Computed values

Crystal; Symmetry; Case; Method; Remark; Result; measured
AlCoMn2; F-43m, no. 216; Zn_Al center, 25% Zn; r²SCAN; doubtful: the run may have ended in a false, metastable or unconverged electronic or spin state; "lattice parameter a 5.883 Å; mean dopant–neighbour distance over the 8 closest atoms 2.547 Å; relative change in volume per atom -1.194 %"; -
AgNCO; P2_1/m, no. 11; Se_Ag center, 1 in 8; r²SCAN+rVV10; -; "lattice parameter a 3.234 Å; cell length b 6.105 Å; lattice constant c 5.810 Å; mean dopant–neighbour distance over the 2 closest atoms 2.125 Å; relative change in volume per atom 2.268 %"; -
In2Sr3P4; Pnnm, no. 58; Tl_In center, 25% Tl; HSE; -; "lattice parameter a 6.912 Å; cell length b 16.34 Å; lattice constant c 4.314 Å; mean dopant–neighbour distance over the 4 closest atoms 2.658 Å; relative change in volume per atom 0.296 %"; -
Ga8Te3Se5; Pm; As substituting for Te (site 1 of 3), 1 in 6; r²SCAN+D3(BJ); -; "lattice parameter a 6.681 Å; cell length b 3.862 Å; lattice constant c 16.20 Å; relative change in volume per atom -2.412 %"; -
Ga7As4Sb3; Cm, no. 8; -; r²SCAN; -; "lattice parameter a 29.65 Å; cell length b 4.155 Å; lattice constant c 5.853 Å"; -
Ti3La4O12; R-3, no. 148; Mn_Ti center (site 2 of 2), 1 in 6; r²SCAN; -; "lattice parameter a 5.536 Å; lattice constant c 26.22 Å; mean dopant–neighbour distance over the 6 closest atoms 1.923 Å; relative change in volume per atom -0.914 %"; -
Au2LaGe2; I4/mmm, no. 139; Pd_Au center, 1 in 10; r²SCAN; -; "lattice parameter a 4.456 Å; lattice constant c 10.46 Å; mean dopant–neighbour distance over the 4 closest atoms 2.559 Å; relative change in volume per atom -0.730 %"; -
PtCoRuTa; Pmmm, no. 47; Fe_Co center, 1 in 8; GGA-PBEsol; -; "lattice parameter a 3.732 Å; cell length b 3.763 Å; lattice constant c 3.921 Å; mean dopant–neighbour distance over the 12 closest atoms 2.694 Å; relative change in volume per atom 0.191 %"; -
cobalt(II) telluride (CoTe); P4/nmm, no. 129; -; r²SCAN+rVV10; -; "lattice parameter a 3.709 Å; lattice constant c 6.037 Å; theoretical density 7.460 g/cm³; nearest-neighbor distance averaged over all atoms 2.454 Å; mean layer spacing 6.037 Å"; CoTe (B8, P63/mmc): density = 8.77 g/cm³
double perovskite strontium aluminum tantalate; -; Ag_Al center, 1 in 4; r²SCAN; -; "lattice parameter a 7.877 Å; mean dopant–neighbour distance over the 6 closest atoms 2.067 Å; relative change in volume per atom 3.209 %"; -
In3PdSc4; P4/mmm, no. 123; -; r²SCAN; -; "lattice parameter a 3.310 Å; lattice constant c 15.54 Å; theoretical density 6.154 g/cm³; nearest-neighbor distance averaged over all atoms 3.006 Å; shortest interatomic contact 2.841 Å"; -
Ga2Ir2Ta2Zr; R-3m, no. 166; -; r²SCAN; -; "lattice parameter a 4.322 Å; lattice constant c 23.59 Å"; -